{"formula": "NiSiAs", "sg": "F-43m", "xc": "DFT (PBEsol)", "lattice constant a [Å]": 5.627}
{"formula": "ordered Mg0.5Cd0.5Cl2", "sg": "C2/m", "xc": "PBE+D3(BJ)", "lattice constant a [Å]": 11.93, "lattice constant b [Å]": 3.730, "lattice constant c [Å]": 6.510, "density [g/cm³]": 3.248, "mean distance to the nearest neighbour [Å]": 2.542, "mean distance from Cd to its 6 nearest neighbours [Å]": 2.638}
{"formula": "GaBAl4N6", "sg": "Cm", "xc": "DFT (LDA)", "hole mass (harmonic mean over directions) [m_e]": 0.751}
{"formula": "Ga3P2As", "sg": "P3m1", "xc": "DFT (PBEsol)", "volume [Å³ per atom]": 20.9}
{"formula": "WPtPd", "sg": "Imm2", "case": "(100) slab, t_film = 4.1 Å", "xc": "rev-vdW-DF2", "theoretical band gap [eV]": 0.00}
{"formula": "Ga2S2Se", "sg": "Imm2", "case": "(100) slab, t_film = 5.6 Å", "xc": "DFT (PBE)", "mean distance to the nearest neighbour [Å]": 2.268, "distance between the film's outermost nuclei [Å]": 6.313, "shortest distance between two atoms [Å]": 2.217}
{"formula": "ScRuP", "sg": "P-62m", "case": "neutral P-on-Ru antisite, 27-atom cell", "xc": "DFT (LDA)", "density of states within about 0.4 eV of the Fermi level [states/eV per atom]": 0.388}
{"formula": "γ-Y2Si2O7", "case": "(010) slab, t_film = 10.8 Å", "xc": "DFT (r2SCAN)", "mean distance to the nearest neighbour [Å]": 1.731, "distance between the film's outermost nuclei [Å]": 9.816, "shortest distance between two atoms [Å]": 1.611}
{"formula": "ordered Mo0.75W0.25Si2", "sg": "Immm", "case": "(010) slab, t_film = 7.8 Å", "xc": "PET-MAD-S 1.6 (machine-learned potential)", "surface energy [J/m²]": 2.09}
{"formula": "CuSn3O4", "sg": "I4mm", "case": "2D slab, 1 layer thick", "xc": "rev-vdW-DF2", "remark": "doubtful", "work function [eV]": 4.91}
{"formula": "ZrTe5", "sg": "Cmcm", "xc": "DFT (LDA)", "volume [Å³ per atom]": 32.3}
{"formula": "ordered In0.5Ga0.5P", "sg": "P3m1", "xc": "MACE-MPA-0 (machine-learned potential)", "energy of formation [eV per atom]": -0.30}
{"formula": "Zr2TaSi9C12", "sg": "P31m", "xc": "DFT (PBEsol)", "remark": "doubtful", "density of states within about 0.4 eV of the Fermi level [states/eV per atom]": 0.173}
{"formula": "NiSi", "case": "slab cut parallel to the (001) plane, thickness ~11 Å, Ge replacing the outermost Si atoms", "xc": "DFT (PBE)", "mean distance to the nearest neighbour [Å]": 2.294, "height between the outermost atoms [Å]": 10.54, "distance from a replaced site to the nearest atom of the rest of the film [Å]": 2.396}
{"formula": "Sb6SeTe8", "sg": "P1", "xc": "hybrid DFT (HSE06)", "theoretical widest gap near the Fermi level [eV]": 0.617, "theoretical gap between filled and empty levels [eV]": 0.617}
{"formula": "spinel CdIn2O4", "xc": "HSE06@PBE", "theoretical band gap [eV]": 2.26}